Mg2HgZnSe4 [I-42m] / DFT-HSE06 / calculated maximum bandgap in the neighbourhood of the Fermi energy: 2.114 eV / calculated energy separation between the highest filled and lowest empty states: 2.114 eV
Ti$_{3}$MoRuCo [P4mm], vanadium-on-Mo substitution, substitution level 1/4 / PET-OMat-S (machine-learned potential) / substitution energy E$_{sub}$: 0.19 eV
Ga$_{2}$BAs$_{3}$(100) surface [I$\bar{4}$m2], slab thickness = 3.8 Å / DFT-HSE06 / calculated VBM–CBM gap: 1.85 eV
Hf2Si [P-62m], (10-10) surface, 6.3 Å film / DFT-HSE06 / work function: 3.97 eV
CrPt [P4/mmm] / DFT-PBEsol / mean density of states in a window of roughly ±0.4 eV centred on E$_{F}$: 1.170 states/eV per atom / spin polarization near the Fermi level: 24.26 % / maximum local spin moment: 0.731 μB; vs experiment: CrPt (CuAu (L1_0) type, P4/mmm): ordered moment 2.24 μB (for Cr, 298 K, neutron diffraction)
Hf2ZrS4Se2 [Cm], sheet, 2 layers / HSE06+D3 / calculated VBM–CBM gap: 1.55 eV
Sn$_{3}$Se$_{4}$(001) surface [C2/m], slab thickness = 12.4 Å / r2SCAN+rVV10 / CBM depth below vacuum: 4.95 eV
Cd5S2Se3 [C2], (100) surface, 4.7 Å film / DFT-HSE06 / calculated VBM–CBM gap: 2.38 eV